DFT results

Al2NP (space group R-3m), Se substituting for P, 1 in 7 by optB88-vdW => mean density of states in a window of roughly ±0.4 eV centred on EF 0.189 states/eV per atom
Si6CGe5 (space group P3m1), Sb substituting for Ge (site 1 of 5), 1 in 15 by GFN1-xTB (tight binding) => mean density of states in a window of roughly ±0.4 eV centred on EF 0.124 states/eV per atom